First-principles data

tetragonal Fe9ZnGe2 (I4/mmm) by DFT (r2SCAN) -> volume 12.1 Å³/atom
tetragonal Sr4SbAsO (I4mm) by DFT (r2SCAN) -> volume 29.3 Å³/atom
Cs2K2OI2 (I4/mmm) by DFT (r2SCAN) -> volume 40.5 Å³/atom
tetragonal GaTiTaO6 (P4_2nm) by DFT (r2SCAN) -> volume 10.7 Å³/atom
WRh2Zn (Fm-3m) by DFT-PBEsol -> volume 14.1 Å³/atom
hexagonal NbB2 by DFT (r2SCAN) -> volume 9.2 Å³/atom
tetragonal Li2MnSnSe4 (I-4) by DFT (r2SCAN) -> volume 25.6 Å³/atom
trigonal Ga2UO6 (P-31m) by r2SCAN+U -> volume 11.2 Å³/atom
tetragonal SrY2O2 (I4/mmm) by r2SCAN+rVV10 -> volume 27.6 Å³/atom
orthorhombic ordered In0.2Ga0.8Sb (Imm2) by DFT (r2SCAN) -> volume 30.0 Å³/atom
tetragonal Ag2CdSiTe4 (I-4) by HSE06+D3 -> volume 30.0 Å³/atom
triclinic CaNb4O10 (P1) by DFT (r2SCAN) -> volume 12.3 Å³/atom